First-principles data

- Sr2H2ClBr (P4mm), +2.25% shear strain between [110] and [001]: GGA-PBEsol strain-induced change in total energy 0.724 meV/atom, shear stress component 0.586 GPa
- PNbO4 (Cmmm): LDA formation energy from the elements -2.54 eV/atom